Relaxed structures from a DFT study of As on Se's site in ZnSe (F-43m)

They can include metastable forms, forms that only their symmetry keeps from distorting, and reference structures, such as a clean host or a free molecule. Many lattices were held, and may come from another functional. Learned potentials proposed many of the starting structures, and made any amorphous part.

A supercell with the defect (1 As, 219 Se and 220 Zn atoms, charge -1), relaxed in r2SCAN:
440
Lattice="-16.9995 -8.4998 -14.1663 14.1663 16.9995 -8.4998 22.666 -5.6665 -5.6665" pbc="T T T"
Se 18.416 1.417 -26.917
Zn 14.165 -0.001 -25.498
Zn 11.332 2.832 -25.499
Zn 17.002 2.833 -25.499
Se 12.75 -1.417 -24.083
Se 9.923 1.416 -24.089
Se 15.583 1.417 -24.083
Se 7.086 4.252 -24.086
Se 12.751 4.25 -24.084
Se 18.416 4.251 -24.082
Zn 11.332 -5.665 -22.668
Zn 8.497 -2.831 -22.664
Zn 14.166 -2.834 -22.666
Zn 11.329 -0.003 -22.664
Zn 17.002 -0.001 -22.666
Zn 8.499 2.828 -22.665
Zn 14.165 2.832 -22.667
Zn 19.834 2.833 -22.665
Zn 0.003 5.663 -22.664
Zn 5.663 5.666 -22.665
Zn 11.331 5.665 -22.665
Zn 16.999 5.667 -22.666
Zn 22.666 5.666 -22.667
Zn 5.666 -0.001 -22.641
Zn 2.835 2.833 -22.641
Se 9.917 -7.084 -21.25
Se 4.238 -1.429 -21.258
Se 1.406 1.404 -21.261
Se 7.096 1.426 -21.258
Se 15.583 4.25 -21.25
Se 4.265 4.26 -21.26
Se 9.92 4.253 -21.252
Se 7.086 7.087 -21.252
Se 12.751 7.084 -21.25
Se 7.083 -9.917 -21.25
Se 7.083 -4.251 -21.249
Se 12.751 -4.251 -21.249
Se 9.917 -1.417 -21.249
Se 15.583 -1.417 -21.25
Se 12.75 1.417 -21.25
Se 18.415 1.418 -21.249
Se -1.418 4.249 -21.25
Se 21.249 4.251 -21.248
Se 1.418 7.084 -21.249
Se 18.416 7.083 -21.249
Se 24.083 7.083 -21.249
Zn 8.499 -11.334 -19.833
Zn 5.667 -8.498 -19.831
Zn 11.332 -8.499 -19.834
Zn 2.835 -5.658 -19.829
Zn 8.498 -5.663 -19.834
Zn 14.166 -5.667 -19.833
Zn -0.001 -2.834 -19.83
Zn 5.668 -2.81 -19.83
Zn 11.329 -2.833 -19.834
Zn 17.002 -2.834 -19.833
Zn -2.827 0.002 -19.83
Zn 8.478 -0.003 -19.828
Zn 14.165 -0.001 -19.834
Zn 19.835 -0.002 -19.833
Zn 2.886 0.052 -19.776
Zn -5.666 2.834 -19.831
Zn 0.023 2.831 -19.835
Zn 5.613 2.776 -19.777
Zn 11.326 2.831 -19.831
Zn 16.999 2.834 -19.833
Zn 22.668 2.832 -19.834
Zn 2.835 5.641 -19.836
Zn -2.829 5.664 -19.834
Zn 8.501 5.668 -19.827
Zn 14.165 5.666 -19.834
Zn 19.833 5.667 -19.832
Zn 25.5 5.665 -19.834
Zn 0.002 8.496 -19.834
Zn 5.663 8.493 -19.83
Zn 11.333 8.5 -19.832
Zn 16.999 8.5 -19.833
Se 1.417 -12.749 -18.417
Se 7.083 -12.748 -18.416
Se -1.417 -9.916 -18.417
Se 4.25 -9.917 -18.416
Se 9.917 -9.916 -18.416
Se -4.251 -7.084 -18.416
Se 1.416 -7.084 -18.417
Se 7.083 -7.084 -18.416
Se 12.751 -7.084 -18.416
Se -1.423 -4.257 -18.417
Se 9.922 -4.257 -18.415
Se 15.583 -4.25 -18.416
Se 4.25 -4.246 -18.415
Se -4.251 -1.417 -18.416
Se 1.405 -1.43 -18.427
Se 7.093 -1.428 -18.402
Se 12.751 -1.417 -18.416
Se 18.415 -1.415 -18.415
Se -7.084 1.417 -18.417
Se -1.413 1.416 -18.416
As 4.247 1.417 -18.418
Se 9.914 1.417 -18.416
Se 15.583 1.417 -18.416
Se 21.248 1.418 -18.415
Se -4.251 4.251 -18.416
Se 1.403 4.261 -18.407
Se 7.096 4.261 -18.429
Se 12.751 4.25 -18.417
Se 18.416 4.25 -18.416
Se 24.082 4.251 -18.415
Se -1.422 7.089 -18.416
Se 4.25 7.079 -18.417
Se 9.923 7.09 -18.416
Se 15.583 7.083 -18.416
Se 21.25 7.083 -18.416
Se 26.916 7.084 -18.416
Se 1.416 9.918 -18.416
Se 7.083 9.917 -18.416
Se 12.751 9.918 -18.416
Zn 5.609 0.058 -17.056
Zn 2.885 2.778 -17.057
Zn 0 -11.334 -17
Zn 5.667 -11.333 -16.998
Zn -2.835 -8.5 -16.999
Zn 2.833 -8.498 -16.999
Zn 8.499 -8.499 -17
Zn -5.666 -5.667 -16.997
Zn 0.002 -5.663 -16.999
Zn 5.664 -5.659 -17.001
Zn 11.332 -5.668 -17.001
Zn -8.5 -2.833 -16.999
Zn -2.83 -2.832 -16.998
Zn 2.834 -2.809 -16.996
Zn 8.5 -2.833 -17.004
Zn 14.165 -2.833 -17.002
Zn -5.666 0.001 -16.998
Zn 0.024 -0.001 -17.001
Zn 11.326 0.002 -17.002
Zn 16.999 0.001 -17
Zn 22.668 -0.002 -17.001
Zn -2.826 2.831 -17.003
Zn 8.476 2.834 -16.999
Zn 14.164 2.833 -17.001
Zn 19.833 2.833 -16.999
Zn 25.5 2.831 -17.001
Zn 5.666 5.64 -17.001
Zn 0 5.666 -17.004
Zn 11.329 5.665 -16.999
Zn 16.999 5.666 -16.999
Zn 22.667 5.666 -17
Zn 28.333 5.665 -17.001
Zn 2.835 8.493 -17.004
Zn 8.497 8.497 -16.997
Zn 14.165 8.499 -17
Zn 19.834 8.5 -16.999
Zn 25.498 8.499 -17
Zn 31.166 8.5 -16.999
Zn 5.666 11.331 -16.999
Se -9.916 -9.91 -15.589
Se -4.249 -9.915 -15.584
Se 1.417 -9.917 -15.583
Se 7.083 -9.916 -15.583
Se -12.75 -7.082 -15.584
Se -7.083 -7.082 -15.584
Se -1.417 -7.083 -15.583
Se 4.25 -7.084 -15.583
Se 9.918 -7.085 -15.582
Se 15.583 -7.083 -15.582
Se -4.251 -4.25 -15.583
Se 1.417 -4.251 -15.583
Se 7.086 -4.253 -15.579
Se 12.751 -4.251 -15.582
Se -9.916 -4.25 -15.583
Se 18.415 -4.25 -15.581
Se -7.084 -1.416 -15.583
Se -1.418 -1.416 -15.583
Se 4.263 -1.425 -15.572
Se 9.92 -1.42 -15.58
Se 15.583 -1.417 -15.582
Se 21.248 -1.416 -15.582
Se -4.251 1.417 -15.583
Se 1.405 1.428 -15.572
Se 7.095 1.405 -15.574
Se 12.751 1.417 -15.583
Se 18.416 1.417 -15.583
Se 24.082 1.417 -15.582
Se 9.917 4.25 -15.583
Se 15.583 4.249 -15.583
Se -1.42 4.253 -15.58
Se 4.236 4.26 -15.575
Se 21.249 4.25 -15.583
Se 26.915 4.251 -15.582
Se 1.414 7.087 -15.58
Se 7.082 7.084 -15.584
Se 12.751 7.083 -15.583
Se 18.416 7.083 -15.583
Se 24.083 7.084 -15.583
Se 29.749 7.083 -15.584
Se 4.249 9.918 -15.582
Se 9.917 9.917 -15.583
Se 15.583 9.917 -15.583
Se 21.25 9.916 -15.583
Se 26.916 9.917 -15.584
Se 32.582 9.917 -15.583
Zn -11.334 -8.504 -14.165
Zn -5.668 -8.501 -14.163
Zn -0.001 -8.499 -14.167
Zn 5.665 -8.498 -14.166
Zn 11.333 -8.501 -14.168
Zn -8.501 -5.667 -14.165
Zn -2.833 -5.666 -14.166
Zn 2.832 -5.664 -14.168
Zn 8.499 -5.665 -14.168
Zn 14.166 -5.667 -14.168
Zn -5.666 -2.833 -14.165
Zn 0.002 -2.831 -14.169
Zn 5.663 -2.832 -14.167
Zn 11.331 -2.832 -14.168
Zn 16.999 -2.833 -14.167
Zn -2.829 -0.001 -14.169
Zn 2.834 0.001 -14.191
Zn 8.499 0.006 -14.166
Zn 14.165 0.001 -14.168
Zn 19.833 0.001 -14.165
Zn 0 2.828 -14.167
Zn 5.666 2.833 -14.195
Zn 11.329 2.835 -14.168
Zn 17 2.833 -14.166
Zn 22.667 2.833 -14.166
Zn 2.838 5.665 -14.169
Zn 8.497 5.665 -14.168
Zn 14.166 5.666 -14.167
Zn 19.835 5.667 -14.164
Zn 25.499 5.666 -14.166
Zn 5.667 8.495 -14.169
Zn 11.332 8.499 -14.166
Zn 17 8.5 -14.166
Zn 22.667 8.5 -14.163
Zn 28.332 8.499 -14.167
Zn 8.501 11.332 -14.166
Zn 14.166 11.333 -14.166
Zn 19.832 11.334 -14.165
Zn 25.498 11.333 -14.165
Zn 31.165 11.332 -14.165
Se -9.916 -7.082 -12.75
Se -4.249 -7.082 -12.75
Se 4.25 1.418 -12.754
Se 21.249 1.415 -12.75
Se 7.082 4.249 -12.75
Se 18.416 4.249 -12.751
Se 24.083 4.25 -12.751
Se 15.582 7.083 -12.751
Se 21.249 7.084 -12.751
Se 26.916 7.084 -12.751
Se 32.582 7.084 -12.75
Se 12.748 9.917 -12.751
Se 18.416 9.916 -12.752
Se 24.083 9.917 -12.751
Se 29.75 9.917 -12.751
Se 21.25 12.749 -12.751
Se 15.582 12.75 -12.751
Se 26.917 12.75 -12.751
Se 1.417 -7.084 -12.749
Se 7.084 -7.085 -12.748
Se 12.75 -7.083 -12.749
Se -1.416 -4.25 -12.749
Se 4.251 -4.256 -12.744
Se 9.918 -4.251 -12.748
Se 15.583 -4.25 -12.749
Se -7.083 -4.249 -12.75
Se -4.251 -1.416 -12.749
Se 1.418 -1.416 -12.749
Se 7.086 -1.419 -12.746
Se 12.751 -1.417 -12.749
Se 18.416 -1.417 -12.75
Se -1.423 1.417 -12.744
Se 9.921 1.417 -12.744
Se 15.583 1.416 -12.749
Se 12.75 4.25 -12.75
Se 1.414 4.253 -12.746
Se 29.749 4.251 -12.75
Se 4.25 7.088 -12.744
Se 9.916 7.084 -12.749
Se 7.083 9.917 -12.749
Se 9.917 12.75 -12.749
Zn 8.5 -8.5 -11.334
Zn 14.166 -8.501 -11.335
Zn -11.334 -5.668 -11.335
Zn -5.667 -5.667 -11.331
Zn 0 -5.667 -11.334
Zn 5.667 -5.666 -11.333
Zn 11.331 -5.666 -11.334
Zn 16.999 -5.666 -11.333
Zn -8.5 -2.834 -11.333
Zn -2.832 -2.834 -11.335
Zn 2.832 -2.832 -11.338
Zn 8.498 -2.831 -11.333
Zn 14.165 -2.832 -11.335
Zn 19.833 -2.832 -11.332
Zn -5.665 0 -11.333
Zn 0.002 -0.001 -11.337
Zn 5.663 0.004 -11.341
Zn 11.332 0.002 -11.334
Zn 16.999 0 -11.332
Zn 22.667 0.001 -11.333
Zn -2.832 2.832 -11.332
Zn 2.836 2.831 -11.341
Zn 8.497 2.835 -11.335
Zn 14.166 2.833 -11.334
Zn 19.835 2.834 -11.332
Zn 25.498 2.834 -11.333
Zn 5.667 5.663 -11.337
Zn 11.333 5.667 -11.334
Zn 17.001 5.668 -11.333
Zn 22.667 5.669 -11.328
Zn 28.331 5.667 -11.333
Zn 8.501 8.499 -11.333
Zn 14.166 8.5 -11.333
Zn 19.835 8.504 -11.324
Zn 25.496 8.499 -11.33
Zn 11.334 11.333 -11.331
Zn 17.001 11.334 -11.331
Zn 22.663 11.331 -11.325
Zn 14.167 14.166 -11.332
Zn 19.832 14.163 -11.329
Zn 25.497 14.165 -11.331
Se 4.25 -7.084 -9.915
Se 9.917 -7.083 -9.916
Se 15.583 -7.083 -9.917
Se 7.084 -4.251 -9.915
Se -9.916 -4.25 -9.916
Se -4.25 -4.249 -9.916
Se 1.417 -4.25 -9.916
Se 12.75 -4.25 -9.916
Se 18.416 -4.25 -9.917
Se -1.417 -1.416 -9.915
Se 4.25 -1.416 -9.915
Se 9.917 -1.417 -9.916
Se 15.583 -1.417 -9.916
Se 21.249 -1.416 -9.916
Se 1.416 1.417 -9.915
Se 7.083 1.417 -9.916
Se 12.75 1.416 -9.916
Se 18.416 1.415 -9.917
Se 24.083 1.416 -9.917
Se 4.249 4.25 -9.915
Se 9.916 4.25 -9.915
Se 15.582 4.249 -9.918
Se 21.25 4.245 -9.922
Se 26.916 4.25 -9.917
Se 7.083 7.083 -9.916
Se 12.748 7.083 -9.918
Se 18.414 7.081 -9.92
Se 24.081 7.084 -9.917
Se 9.916 9.917 -9.917
Se 15.577 9.916 -9.923
Se 21.25 9.916 -9.912
Se 18.417 12.749 -9.917
Se 12.748 12.75 -9.917
Se 15.583 15.583 -9.917
Zn -2.833 -5.667 -8.5
Zn 2.833 -5.667 -8.501
Zn 8.499 -5.666 -8.498
Zn 14.165 -5.666 -8.501
Zn 19.833 -5.666 -8.498
Zn -5.665 -2.834 -8.499
Zn -0.001 -2.834 -8.501
Zn 5.665 -2.832 -8.5
Zn 11.332 -2.832 -8.5
Zn 16.999 -2.833 -8.499
Zn 22.667 -2.833 -8.5
Zn -2.832 0 -8.499
Zn 2.833 0 -8.502
Zn 8.499 0.001 -8.499
Zn 14.166 0 -8.5
Zn 19.835 0.001 -8.498
Zn 25.499 0.001 -8.5
Zn 0.001 2.833 -8.501
Zn 5.666 2.833 -8.501
Zn 11.333 2.834 -8.5
Zn 17.001 2.834 -8.499
Zn 22.667 2.837 -8.496
Zn 2.834 5.665 -8.501
Zn 8.501 5.667 -8.5
Zn 14.167 5.668 -8.499
Zn 19.838 5.668 -8.499
Zn 5.667 8.499 -8.501
Zn 11.335 8.5 -8.498
Zn 17 8.505 -8.5
Zn 8.5 11.333 -8.499
Zn 14.169 11.333 -8.498
Zn 11.334 14.167 -8.498
Se 15.583 -4.25 -7.084
Se -7.083 -4.249 -7.083
Se -1.417 -4.249 -7.083
Se 4.25 -4.25 -7.084
Se 9.917 -4.25 -7.084
Se 21.249 -4.25 -7.083
Se -4.25 -1.416 -7.083
Se 1.416 -1.416 -7.083
Se 7.083 -1.416 -7.083
Se 12.751 -1.417 -7.084
Se 18.417 -1.418 -7.083
Se -1.417 1.417 -7.083
Se 4.25 1.417 -7.083
Se 9.917 1.417 -7.083
Se 15.582 1.415 -7.084
Se 21.249 1.415 -7.082
Se 1.416 4.25 -7.083
Se 7.083 4.25 -7.083
Se 12.748 4.249 -7.084
Se 18.413 4.246 -7.086
Se 4.25 7.083 -7.083
Se 9.916 7.084 -7.083
Se 15.579 7.08 -7.086
Se 12.748 9.916 -7.083
Zn -2.832 -2.834 -5.665
Zn 2.833 -2.833 -5.667
Zn 8.498 -2.833 -5.664
Zn 14.166 -2.834 -5.666
Zn 19.834 -2.833 -5.666
Zn 0 0 -5.667
Zn 5.666 -0.001 -5.666
Zn 11.333 0 -5.666
Zn 17 0.001 -5.667
Zn 2.833 2.832 -5.667
Zn 8.501 2.833 -5.666
Zn 14.166 2.833 -5.667
Zn 5.667 5.666 -5.668
Zn 11.335 5.667 -5.664
Zn 8.5 8.501 -5.666
Se 4.25 -1.417 -4.251
Se 9.917 -1.416 -4.251
Se 1.417 1.417 -4.25
Se 7.084 1.418 -4.251
Se 4.25 4.25 -4.25
Se 7.083 7.083 -4.25
Se -1.417 -1.416 -4.25
Se 9.916 4.25 -4.25
Zn 2.833 -0.002 -2.833
Zn 8.5 -0.001 -2.832
Zn 5.667 2.832 -2.834
Zn 0.002 -0.001 -0.001
